Computed values

compound & symmetry & system & expt. & theory & remark & result \\
\hline
In$_2$Al$_2$N$_3$As & Pmm2 & - & - & mTASK & - & near-Fermi-level density of states (DOS, window half-width ≈ 0.2 eV) 0.082 states/eV per atom \\
silicon phosphide & P-3m1 & (0001) in-plane biaxial strain of +2% & unstrained SiP (Cmc21): density 2.4 g/cm³ (powder) & r²SCAN+D3(BJ) & - & unit cell dimension a 3.590 Å; c lattice constant 7.467 Å; D$_{calc}$ 2.353 g/cm^3; average distance from each atom to its closest neighbor 2.280 Å; d$_{min}$(P–first shell) 2.280 Å; maximum first-shell P–neighbour separation r$_{max}$ 2.280 Å \\
RbK3N4F2 & Cm & - & - & r2SCAN meta-GGA & - & V/N 19.1 A^3/atom \\
Ir$_2$NiAgAl$_4$ & Cmmm & - & - & GGA-PBEsol & - & room-temperature resistivity 16.4 μΩ·cm \\
Y4AsSbBi2 & P2/m & on the lattice of Sc4AsSbBi2 & - & r2SCAN meta-GGA & - & lowest ω$_{opt}$(Γ) (< 0 if imaginary) 65.89 cm⁻¹ \\
bismuth oxyselenide & I4/mmm & under uniaxial strain of +1.5% in the [001] direction, other dimensions fixed & - & HSE06 hybrid DFT & - & theoretical lowest direct bandgap 2.231 eV \\
Mo$_2$PtAg & Pmm2 & - & - & SevenNet-0 (machine-learned potential) & - & lowest ω$_{opt}$(Γ) (< 0 if imaginary) 55.97 cm⁻¹ \\
CaRuRhP$_2$ & I-4m2 & - & - & HSE06 hybrid DFT & - & formation enthalpy -1.12 eV/atom \\
cubic double perovskite Sr$_2$MnTeO$_6$ & - & - & - & HSE06 hybrid DFT & not the ground state & V/N 13.0 A^3/atom \\
RhIr$_2$Al$_3$ & P4/mmm & - & - & r2SCAN meta-GGA & - & V/N 13.3 A^3/atom \\
gallium niobate & I-4 & - & - & GGA-PBEsol & - & Hill-averaged shear modulus G$_H$ 16.52 GPa; VRH Young's modulus 44.51 GPa; elastic stiffness coefficient c$_{44}$ 21.69 GPa; aggregate shear-wave velocity V$_S$ 2.564 km s⁻¹ \\
KLiZnTe$_2$ & Cm & - & - & GGA-PBEsol & doubtful & static k value 10.3 \\
FeCu$_3$ & P4/mmm & - & - & HSE06 hybrid DFT & - & near-Fermi-level density of states (DOS, window half-width ≈ 0.4 eV) 0.345 states/eV per atom; Hill-averaged shear modulus G$_H$ 42.53 GPa; VRH Young's modulus 113.9 GPa; elastic stiffness coefficient c$_{11}$ 146.6 GPa; elastic stiffness coefficient c$_{12}$ 106.1 GPa; elastic stiffness coefficient c$_{13}$ 103.2 GPa \\
alpha-arsenic tritelluride & C2/m & under uniaxial strain of -4.5% in the [001] direction, other dimensions fixed & - & rVV10 & - & lowest ω$_{opt}$(Γ) (< 0 if imaginary) 44.54 cm⁻¹ \\
CaPdGa$_2$Ge & I4mm & - & - & HSE12 & - & theoretical band gap E$_g$ 0.00 eV \\
Mg$_2$BC$_2$ & I4/mmm & - & - & GGA-PBEsol & - & theoretical band gap E$_g$ 0.00 eV \\